| Compound | Case | Theory | Remark | Result |
|---|---|---|---|---|
| amorphous In-Ga-Zn oxide (In:Ga:Zn = 2:2:1) | Ga atom (neighbours O at 1.80, 1.83, 1.85 and 1.90 Å; nearest metal Ga at 3.00 Å), defect-free, quenched sample 4 | r²SCAN | not checked against measurements; a learned potential made the glass | initial-state contribution to the Ga 1s binding energy shift from the average over Ga atoms in the defect-free film -0.09 eV |
| amorphous indium gallium zinc oxide with an atomic ratio of In:Ga:Zn = 1:2:1 | Ga atom (bonded to 4 O; to 5 O without the defect; 3.61 Å from the defect) at interstitial H (charge -1; as H on metal; nearest metals Ga at 1.7 Å, Zn at 1.7 Å, Ga at 2.5 Å, Zn at 2.7 Å and Ga at 3.0 Å) | r²SCAN | not checked against measurements; a learned potential made the glass; usually not the lowest form at this charge; includes a lasting rearrangement of the glass; without the cell's charged background, about 0.2 eV higher per unit of positive charge; with the core hole its sign may differ | initial-state contribution to the Ga 1s binding energy shift from the average over Ga atoms in the defect-free film -0.04 eV; initial-state Ga 1s core-level shift (CLS) from the same atom's binding energy in the pristine structure 0.16 eV |
| amorphous Ga₂O₃ | Ga atom (bonded to 5 O; 2.96 Å from the defect) at interstitial H (charge -1; as H on metal; nearest metals Ga at 1.6 Å, Ga at 2.4 Å, Ga at 2.6 Å, Ga at 2.9 Å and Ga at 2.9 Å) | r²SCAN | not checked against measurements; a learned potential made the glass; the structure isn't a minimum in HSE06; usually not the lowest form at this charge; without the cell's charged background, about 0.2 eV higher per unit of positive charge; with the core hole its sign may differ | initial-state contribution to the Ga 1s binding energy shift from the average over Ga atoms in the defect-free film -0.16 eV; initial-state Ga 1s core-level shift (CLS) from the same atom's binding energy in the pristine structure -0.06 eV |
| amorphous InGaZnO4 | Ga atom (bonded to 5 O; 3.00 Å from the defect) at interstitial H (charge -1; as H on metal; nearest metals Zn at 1.7 Å, In at 2.1 Å, Zn at 2.9 Å, Ga at 3.0 Å and In at 3.2 Å) | r²SCAN | not checked against measurements; a learned potential made the glass; usually not the lowest form at this charge; includes a lasting rearrangement of the glass; without the cell's charged background, about 0.2 eV higher per unit of positive charge; with the core hole its sign may differ | initial-state contribution to the Ga 1s binding energy shift from the average over Ga atoms in the defect-free film -0.18 eV; initial-state Ga 1s core-level shift (CLS) from the same atom's binding energy in the pristine structure 0.15 eV |
| amorphous indium gallium zinc oxide with an atomic ratio of In:Ga:Zn = 2:1:2 | Ga atom (bonded to 4 O; to 5 O without the defect; 2.12 Å from the defect) at an O vacancy (charge 0; the missing O was bonded to 1 In and 2 Ga; nearest metals Ga at 1.2 Å, In at 1.9 Å, Ga at 2.1 Å, Ga at 3.3 Å and Zn at 3.4 Å) | r²SCAN | not checked against measurements; a learned potential made the glass; it may ionize in a larger cell; with the core hole its sign may differ | initial-state contribution to the Ga 1s binding energy shift from the average over Ga atoms in the defect-free film 0.05 eV; initial-state Ga 1s core-level shift (CLS) from the same atom's binding energy in the pristine structure 0.39 eV |
| amorphous In-Ga oxide (In:Ga = 1:5) | Ga atom (bonded to 6 O; 3.61 Å from the defect) at an O vacancy (charge +2; the missing O was bonded to 1 In and 3 Ga; nearest metals In at 2.0 Å, Ga at 2.2 Å, Ga at 2.4 Å, Ga at 2.8 Å and Ga at 3.3 Å) | r²SCAN | not checked against measurements; a learned potential made the glass; includes a lasting rearrangement of the glass; without the cell's charged background, about 0.2 eV higher per unit of positive charge; with the core hole its sign may differ | initial-state contribution to the Ga 1s binding energy shift from the average over Ga atoms in the defect-free film -0.36 eV; initial-state Ga 1s core-level shift (CLS) from the same atom's binding energy in the pristine structure 0.03 eV |
| amorphous indium gallium zinc oxide with an atomic ratio of In:Ga:Zn = 1:3:2 | Ga atom (bonded to 5 O; to 4 O without the defect; 2.48 Å from the defect) at interstitial H (charge -1; as a hydroxyl; nearest metals Ga at 2.4 Å, Ga at 2.5 Å, Zn at 2.6 Å, Zn at 2.7 Å and In at 2.8 Å) | r²SCAN | not checked against measurements; a learned potential made the glass; metals trap two of the electrons, and in HSE06 such forms are almost never as stable as charge +1; without the cell's charged background, about 0.2 eV higher per unit of positive charge; with the core hole its sign may differ | initial-state contribution to the Ga 1s binding energy shift from the average over Ga atoms in the defect-free film -0.19 eV; initial-state Ga 1s core-level shift (CLS) from the same atom's binding energy in the pristine structure -0.33 eV |
| indium gallium oxide (amorphous, 1 In per 1 Ga) | Ga atom (bonded to 4 O; 3.60 Å from the defect) at interstitial H (charge -1; as H on metal; nearest metals In at 1.7 Å, In at 2.0 Å, Ga at 3.2 Å, Ga at 3.5 Å and In at 3.5 Å) | r²SCAN | not checked against measurements; a learned potential made the glass; usually not the lowest form at this charge; includes a lasting rearrangement of the glass; without the cell's charged background, about 0.2 eV higher per unit of positive charge; with the core hole its sign may differ | initial-state contribution to the Ga 1s binding energy shift from the average over Ga atoms in the defect-free film 0.10 eV; initial-state Ga 1s core-level shift (CLS) from the same atom's binding energy in the pristine structure -0.15 eV |
| amorphous Ga-Zn oxide (Ga:Zn = 5:1) | Ga atom (bonded to 4 O; 3.25 Å from the defect) at an O vacancy holding one H (charge -1; as H on metal; the missing O was bonded to 2 Ga and 1 Zn; nearest metals Ga at 1.2 Å, Ga at 1.8 Å, Zn at 2.5 Å, Ga at 3.3 Å and Ga at 3.3 Å) | r²SCAN | not checked against measurements; a learned potential made the glass; metals trap two of the electrons, and in HSE06 such forms are almost never as stable as charge +1; without the cell's charged background, about 0.2 eV higher per unit of positive charge; with the core hole its sign may differ | initial-state contribution to the Ga 1s binding energy shift from the average over Ga atoms in the defect-free film -0.08 eV; initial-state Ga 1s core-level shift (CLS) from the same atom's binding energy in the pristine structure -0.21 eV |
| amorphous indium gallium zinc oxide with an atomic ratio of In:Ga:Zn = 1:3:6 | Ga atom (bonded to 4 O; 3.12 Å from the defect) at an O vacancy holding one H (charge +1; as H on metal; the missing O was bonded to 2 Ga and 1 Zn; nearest metals Ga at 1.8 Å, Zn at 2.3 Å, Ga at 2.3 Å, Zn at 3.1 Å and Ga at 3.1 Å) | r²SCAN | not checked against measurements; a learned potential made the glass; without the cell's charged background, about 0.2 eV higher per unit of positive charge; with the core hole its sign may differ | initial-state contribution to the Ga 1s binding energy shift from the average over Ga atoms in the defect-free film 0.56 eV; initial-state Ga 1s core-level shift (CLS) from the same atom's binding energy in the pristine structure 0.05 eV |
| indium gallium oxide (amorphous, 1 In per 2 Ga) | Ga atom (bonded to 4 O; to 5 O without the defect; 2.19 Å from the defect) at an O vacancy (charge 0; the missing O was bonded to 2 In and 2 Ga; nearest metals Ga at 1.8 Å, In at 1.8 Å, Ga at 2.2 Å, In at 2.8 Å and Ga at 3.5 Å) | r²SCAN | not checked against measurements; a learned potential made the glass; includes a lasting rearrangement of the glass; with the core hole its sign may differ | initial-state contribution to the Ga 1s binding energy shift from the average over Ga atoms in the defect-free film -0.28 eV; initial-state Ga 1s core-level shift (CLS) from the same atom's binding energy in the pristine structure -0.04 eV |
| amorphous indium gallium zinc oxide with an atomic ratio of In:Ga:Zn = 4:1:1 | Ga atom (bonded to 4 O; 2.35 Å from the defect) at interstitial H (charge -1; as a hydroxyl; nearest metals Ga at 2.3 Å, In at 2.4 Å, In at 2.6 Å, Zn at 2.7 Å and In at 2.7 Å) | r²SCAN | not checked against measurements; a learned potential made the glass; metals trap two of the electrons, and in HSE06 such forms are almost never as stable as charge +1; without the cell's charged background, about 0.2 eV higher per unit of positive charge; with the core hole its sign may differ | initial-state contribution to the Ga 1s binding energy shift from the average over Ga atoms in the defect-free film -0.12 eV; initial-state Ga 1s core-level shift (CLS) from the same atom's binding energy in the pristine structure -0.11 eV |
| gallium zinc oxide (amorphous, 1 Ga per 5 Zn) | Ga atom (neighbours O at 1.77, 1.78 and 1.79 Å; nearest metal Zn at 3.07 Å; 2.04 Å from the defect) at an O vacancy (charge +2; the missing O was bonded to 1 Ga and 2 Zn; nearest metals Zn at 2.0 Å, Ga at 2.0 Å, Zn at 2.5 Å, Zn at 3.2 Å and Ga at 3.2 Å) | r²SCAN | not checked against measurements; a learned potential made the glass; without the cell's charged background, about 0.2 eV higher per unit of positive charge; with the core hole its sign may differ | initial-state contribution to the Ga 1s binding energy shift from the average over Ga atoms in the defect-free film 1.29 eV; initial-state Ga 1s core-level shift (CLS) from the same atom's binding energy in the pristine structure 1.53 eV |
| indium gallium oxide (amorphous, 3 In per 1 Ga) | Ga atom (bonded to 4 O; 3.69 Å from the defect) at an O vacancy (charge +2; the missing O was bonded to 2 In and 1 Ga; nearest metals In at 2.1 Å, Ga at 2.4 Å, In at 2.8 Å, In at 3.1 Å and In at 3.5 Å) | r²SCAN | not checked against measurements; a learned potential made the glass; includes a lasting rearrangement of the glass; without the cell's charged background, about 0.2 eV higher per unit of positive charge; with the core hole its sign may differ | initial-state contribution to the Ga 1s binding energy shift from the average over Ga atoms in the defect-free film 0.11 eV; initial-state Ga 1s core-level shift (CLS) from the same atom's binding energy in the pristine structure 0.20 eV |
| amorphous Ga-Zn oxide (Ga:Zn = 2:1) | Ga atom (bonded to 4 O; 3.11 Å from the defect) at an O vacancy holding one H (charge +1; as H on metal; the missing O was bonded to 2 Ga and 1 Zn; nearest metals Ga at 1.8 Å, Zn at 2.2 Å, Ga at 2.8 Å, Ga at 3.1 Å and Ga at 3.3 Å) | r²SCAN | not checked against measurements; a learned potential made the glass; without the cell's charged background, about 0.2 eV higher per unit of positive charge; with the core hole its sign may differ | initial-state contribution to the Ga 1s binding energy shift from the average over Ga atoms in the defect-free film 0.22 eV; initial-state Ga 1s core-level shift (CLS) from the same atom's binding energy in the pristine structure -0.15 eV |